Calculated properties

orthorhombic Zr2SrBaO6 [Amm2] by PBE → electron effective mass m* 0.53 mₑ
trigonal ZnMg3S4 [P3m1] by PBEsol → electron effective mass m* 0.23 mₑ
monoclinic BNT [C2/m], -2% biaxial strain in the (100) plane by r2SCAN → electron effective mass m* 1.57 mₑ
orthorhombic titanium(IV) oxide [Pnma] by PBE → electron effective mass m* 2.29 mₑ [lab value: TiO2 (anatase, I41/amd): electron mass 1 m_e (single crystal)]